First-principles data

Within vdW-DF2, CsKTaBr4I2 in I-4m2, #119 is found to have a formation energy of -1.62 eV/atom.

Hf2Nb2CoNiGe4 in Cm, #8 was studied in PBEsol, where its formation energy equals -0.63 eV/atom.

V2MoSi in P4_2/mmc, #131 was studied in PBEsol, where its formation energy equals -0.51 eV/atom.

Within r2SCAN+D3(BJ), ordered Ta0.5Nb0.5I3Br in C2, #5 is found to have a formation energy of -0.93 eV/atom.

Within r2SCAN+D3(BJ), ZrW2O8 in P-3m1 is found to have a formation energy of -2.65 eV/atom.

K4IBrCl2F4 in Amm2, #38 was studied in PBEsol, where its formation energy equals -1.89 eV/atom.

Zr3ZnP in Cmcm, #63 was studied in rVV10+SOC, where its formation energy equals -0.63 eV/atom.

Within WC, Zr3Pd3GeSi2 in Imm2 (remark: doubtful: it includes the strain energy of another functional's geometry) is found to have a formation energy of -0.82 eV/atom.